First-principles data

RPBE//rev-vdW-DF2 predicts that CH3C(CH2)N* on Mo(110) (remark: the same calculation in rev-vdW-DF2 missed its lab check) has a formation energy (against CH4(g), NH3(g) and H2(g)) of 2.23 eV.

ωB97M-V//ωB97X-D3(BJ) gives gaseous MoCl(CO)3 (name: tricarbonylchloromolybdenum) a change in the cation's energy on relaxing from the neutral's geometry of -0.53 eV and a change in the anion's energy on relaxing from the neutral's geometry of -0.37 eV.

PBEsol gives interstitial C at the Al3Sc(111)/N-terminated WC-type TaN(0001) interface (one solute atom per 0.87 nm², with TaN strained -1.6% and -1.6% to fit a 1:4 surface-cell match at 0° rotation) (remark: not checked against measurements; an idealized interface, with no sites tried inside the TaN) a segregation energy from an interstitial site in bulk Al3Sc (negative if bound) (most stable site) of 0.23 eV.

r²SCAN+rVV10 gives a free-standing (011) slab of polar orthorhombic (Pca21) ZrO2 with 12 cation layers (P ∥ c, 1×2 cell, 1 O²⁻ moved (P− face → P+ face) per 76 Å²) (remark: not checked against measurements) an effective coordination number in cation layer 7 (counted from the polarization's positive face) of 6.8, an effective coordination number in cation layer 8 (counted from the polarization's positive face) of 6.8, an effective coordination number in cation layer 9 (counted from the polarization's positive face) of 6.7, an effective coordination number in cation layer 10 (counted from the polarization's positive face) of 6.5, an effective coordination number in cation layer 11 (counted from the polarization's positive face) of 6.4 and an effective coordination number in cation layer 12 (counted from the polarization's positive face) of 5.0.

r²SCAN+rVV10//rev-vdW-DF2 gives the reaction Ir(hfac)(CO)2* → Ir(CF3C(O)CC(CF3)O)(CO)2* + H* on Ir(111) (hfac: hexafluoroacetylacetonate) (remark: this method puts whole depositions too far uphill) a reaction energy (each species adsorbed separately) of -0.16 eV.

B3LYP-D4/C-PCM predicts that the second transition state in the aqueous cleavage of the Si-H bond of Si(OH)2F-H by water (3 further explicit waters, in pure water, associative path; at this point: Si-H breaks and H transfer) has a Si-H distance (bond to the leaving group) of 1.733 Å and a magnitude of the imaginary frequency of 594 cm-1.

rev-vdW-DF2 gives MoOCl4(ads) → MoCl4(ads) + O(ads) on Si-terminated Mo5Si3(110) (remark: this method missed its lab check; it probably has a faster way to split; further bonds break past the saddle) an activation barrier from the adsorbed reactant of 0.32 eV and an energy of the transition state relative to the gas-phase reactant of -3.16 eV.

rev-vdW-DF2 gives the TiBr3 adsorbate on the N/Ti-terminated TiN(100) facet (remark: this method missed its lab check on binding energies) a harmonic free energy of adsorption at 10 Pa (200 °C) of -1.94 eV, a harmonic free energy of adsorption at 10 Pa (300 °C) of -1.66 eV and a harmonic free energy of adsorption at 10 Pa (400 °C) of -1.38 eV.

HSE06 on r²SCAN geometries predicts that an In atom (with a share of the trapped electrons; neighbours O at 2.10, 2.14, 2.17 and 2.18 Å; nearest metal Zn at 2.79 Å; 4.47 Å from the defect) at interstitial H (charge -1; as a hydroxyl; nearest metals Zn at 2.3 Å, Zn at 2.3 Å, In at 2.5 Å, Zn at 2.6 Å and Zn at 2.6 Å) in amorphous In-Zn oxide (In:Zn = 1:5) (remark: such values missed their lab check, which had only other elements; a learned potential made the glass; it may ionize in a larger cell; metals trap two of the electrons, and in HSE06 such forms are almost never as stable as charge +1; includes a lasting rearrangement of the glass; the sign means little, as η is near 1) has a quadrupole coupling C_Q of ¹¹⁵In of 128 MHz and a field-gradient asymmetry η of 0.79.

dielectric-dependent range-separated hybrid r²SCAN gives substitutional N at the Zr site in a freestanding β-ZrNCl monolayer (remark: the defect holds the carrier little better than the perfect sheet does; such values missed their lab check) a transition level above valence band (+2/+1) of 0.16 eV, a transition level below conduction band (+2/+1) of 3.72 eV and a transition level relative to the vacuum level (+2/+1) of -7.81 eV.

r²SCAN+rVV10 gives the reaction N-H* + W(NtBu)2(NMe2)2 → N-W(NtBu)2(NMe2)* + HNMe2 (first ligand exchange) on NH2/NH-terminated β-Si3N4(0001) (6.0 NH2 nm⁻², 6.0 NH nm⁻²) (surface supercell of 1.50 nm²) (remark: not checked against measurements) an adsorption energy before reaction (negative if bound) of -0.83 eV, a reaction energy (from the separated reactants to the separated products) of -0.61 eV, a reaction energy (from the separated reactants to the separated products, at the best site found) of -0.69 eV, a reaction energy (from the separated reactants to the adsorbed products, before desorption) of -0.62 eV and a desorption energy of the gaseous product of 0.02 eV.

LAK on r²SCAN geometries gives Sn-doped In2O3 (Ia-3, 9.5×10²⁰ cm⁻³, 3.12% of In sites substituted) (periodic neutral impurity centers of point group -3, first coordination shell of 6 O, pristine r2SCAN lattice vectors, non-SOC calculation) (remark: the same calculation in HSE06 missed its lab check; another form is close in energy, and other methods may prefer it) a computed change in the band gap on doping (between the host-like band edges) of -0.042 eV.

ωB97X-D3(BJ) predicts that gaseous P(SH)⁻ (doublet, anion of: (sulfanyl)phosphorus) has a Hirshfeld charge on the P atom of -0.69 e, a Hirshfeld charge on the sulfanyl ligand of -0.31 e, a Hirshfeld spin population on the P atom of 0.85 and a Hirshfeld spin population on the sulfanyl ligand of 0.15.

PBE0-D3(BJ)/SMD//B3LYP-D4 gives the aqueous cleavage of the Al-O bond of Al(OH)2(H2O)-OSi(OH)3 (a cluster model of a silicate of Al) by NH3 (3 further explicit waters, etchant at 1 mol/L, a path on which the metal first binds the new group) (remark: this method missed its lab check; includes the metal's uptake of water; the metal may hold too few waters; forms with a further bridge, which can be much lower, were left out) a Gibbs energy of the reactant complex relative to the separated reactants (25 °C) of -43.8 kJ/mol, a Gibbs energy of the first transition state relative to the separated reactants (Al-N forms, 25 °C) of 7.1 kJ/mol, a Gibbs energy of the first intermediate relative to the separated reactants (with the bond whole and a new group other than water on the metal, 25 °C) of -22.7 kJ/mol, a Gibbs energy of the second transition state relative to the separated reactants (2 H transfers, 25 °C) of 13.1 kJ/mol, a Gibbs energy of the second intermediate relative to the separated reactants (with the bond whole and a new group other than water on the metal, 25 °C) of 0.6 kJ/mol and a Gibbs energy of the third transition state relative to the separated reactants (Al-O breaks, 25 °C) of 10.6 kJ/mol.

r²SCAN+rVV10 gives the NO adsorption complex on an amorphous SiO2 surface carrying Si-CH3 groups (4.1 groups/nm²) (coverage 0.69 per nm², reacted: CH3NO (with CH3 from the surface, on Si)) (remark: not checked against measurements; one small patch, and a learned potential made the glass; other products may be lower) a reactive adsorption energy from the gas (negative if exothermic) of -0.96 eV.

r2SCAN predicts that an O atom (bonded to 4 In at 2.15 to 2.26 Å) in amorphous In-Ga-Zn oxide (In:Ga:Zn = 10:1:1) (defect-free, quenched sample 1) (remark: such values missed their lab check; a learned potential made the glass) has a quadrupole coupling C_Q of ¹⁷O of 1.81 MHz and a field-gradient asymmetry η of 0.58.

r2SCAN gives a H2_i molecule in a-In-Ga-Zn-O at an In:Ga:Zn atomic ratio of 1:1:4 (void-adjacent site average, EF = E_CBM, vs. H2(g)) (remark: a learned potential made the glass; not checked against measurements) a formation energy (charge 0, where H2 stays whole) of 0.11 eV.

RPBE//rev-vdW-DF2 predicts that *SiHN(C(CH3)(NCH3))(CH3) → *Me-amd + *SiH over Rh(111) (Me-amd: N,N'-dimethylacetamidinate) has an activation barrier from the adsorbed reactant of 0.21 eV.

LDA predicts that perovskite CaTiO3:Y,Al (2 Y_Ca + 2 Al_Ti per 8 f.u.) (single-domain crystal at 0 K modeled by one zero-stress SQS, strain held fixed, space group P1, pseudocubic lattice constants a ≤ b ≤ c) (remark: the same calculation in r2SCAN+rVV10 missed its lab check; the perovskite cell's tilts and polarity may come from its cation order; the cell is polar, so this may be a frozen ferroelectric's response; r2SCAN+rVV10 overestimates undoped CaTiO3's permittivity) has a mean static permittivity of 59.7, a static permittivity along a of 58.8, a static permittivity along b of 65.5 and a static permittivity along c of 54.9.

HSE06 on r²SCAN geometries predicts that a Ga atom (bonded to 4 O; 3.92 Å from the defect) at interstitial H (charge -1; as H on metal; nearest metals Zn at 1.9 Å, In at 1.9 Å, Ga at 2.6 Å, In at 2.8 Å and Zn at 2.8 Å) in amorphous InGaZnO_x (In/Ga/Zn molar ratio 1/3/2) (remark: such values missed their lab check; a learned potential made the glass; usually not the lowest form at this charge; includes a lasting rearrangement of the glass) has a quadrupole coupling C_Q of ⁷¹Ga of -20.9 MHz.

r2SCAN predicts that a defect pair of a P atom occupying a Si lattice site and the H interstitial in zinc-blende SiGe (F-43m, No. 216) (an ordered alloy, charge 0, C3v symmetry, local vibrational mode: the 2nd highest of 2, a bend or wag of H across its bond to P, 2-fold degenerate) (remark: may depend on the cell's size and k-points) has a harmonic wavenumber of 897 cm-1, a harmonic wavenumber (from the fewer displacements used to compare functionals) of 899 cm-1 and a harmonic wavenumber (D in place of the defect's H) of 642 cm-1.

PBEsol gives Pt_2 on clean W-terminated WC(0001) (lowest-energy geometry found, no chemical reaction with the support) (remark: the same calculation in r2SCAN+rVV10 missed its lab check) a binding energy per atom against isolated adatoms (positive if bound) of 0.03 eV, an energy to detach one atom as an isolated adatom of 0.06 eV and an energy per atom relative to the bulk metal of -0.58 eV.

HSE06 ΔSCF on r²SCAN geometries predicts that an O atom (neighbours Zn at 1.96 Å (which has 3 O), In at 2.02 Å (5 O), In at 2.18 Å (6 O); 3.08 Å from the defect) at an O vacancy holding one H (charge +1; as H on metal; the missing O was bonded to 1 In and 3 Zn; nearest metals Zn at 1.9 Å, Zn at 2.0 Å, In at 2.0 Å, Zn at 2.8 Å and Zn at 3.3 Å) in non-crystalline InGaZnO4 (remark: not checked against measurements; a learned potential made the glass; includes a lasting rearrangement of the glass; without the cell's charged background, about 0.2 eV higher per unit of positive charge) has a core-level O 1s binding-energy shift (relative to its element's mean in the defect-free film) of -0.35 eV.

r2SCAN gives the (111) intrinsic stacking fault in CdTe (F-43m, No. 216) (hole concentration 2×10²⁰ cm⁻³) (remark: not checked against measurements) a fault energy of 9.4 mJ/m².